Simulation summary

With PBEsol ΔSCF on HSE06 geometries, we obtain for a C atom (bonded to 1 F at 1.39 Å and 3 C at 1.55 to 1.64 Å; bonded to the added F; 1.0 Å into the 4H-SiC from the interface at the Si face (0001) of 4H-SiC) at a regular C-C bond with added 2 F (charge 0; 0.4 Å into the 4H-SiC from the interface at the Si face (0001) of 4H-SiC) in a stack of SiO2/4H-SiC (polar faces, model 4) (remark: atoms' shifts narrowly missed their lab check; one small model of the interface; a bond of the stack has broken; the named bond stays whole, and another breaks) a C 1s core-level shift relative to the mean binding energy inside defect-free 4H-SiC of 4.36 eV, an initial-state component of the C 1s binding-energy shift, referenced to the average peak position inside pristine 4H-SiC of 3.79 eV and a total minus initial-state C 1s core-level shift, both referenced to the mean line inside defect-free 4H-SiC of 0.57 eV.

Calculations on a C atom (bonded to H, 2 C and Ru, and to Mo of the surface) of intact adsorbed (2,4-dimethylpentadienyl)(ethylcyclopentadienyl)ruthenium on bare Mo(110) (coverage 0.89 per nm²) with PBEsol ΔSCF on r2SCAN+rVV10 geometries (remark: not checked against measurements; partly dissociated, with a bond stretched by over 18%) yield a core-level C 1s binding-energy shift (relative to C bonded to H, 2 C and Ru in gaseous Ru(EtCp)(dmpd), 1.42, 1.43 and 2.20 Å from its heavy neighbours, after adding the adsorbate-free surface's work function) of -0.33 eV.

Calculations on a C atom (in a molecule with no bond to the surface; bonded to 3 H and C; one of 4 alike) of intact adsorbed Si(OEt)4 on low-cristobalite SiO2 (101) facet carrying trimethylsilyloxy groups at 2.4/nm² and OH at 2.4/nm² (0.61 nm⁻² coverage) with HSE06 ΔSCF on r2SCAN+rVV10 geometries (remark: not checked against measurements; one of several forms of this termination) yield a ΔBE(C 1s) relative to the C bonded to 3 H and C in gaseous tetraethyl orthosilicate of -0.73 eV.

With PBEsol ΔSCF on r2SCAN+rVV10 geometries, we obtain for a C atom (bonded to 3 H and N; one of 4 alike) of intact adsorbed W(NtBu)2(NMe2)2 on hydroxylated monoclinic HfO2 (-111) facet with 2.3 terminal OH and 2.3 μ-OH groups per nm² (0.57 nm⁻² coverage) (remark: not checked against measurements; at best metastable, as a reacted form is lower) a C 1s chemical shift referenced to C bonded to 3 H and N in gaseous bis(tert-butylimido)bis(dimethylamido)tungsten of -1.02 eV.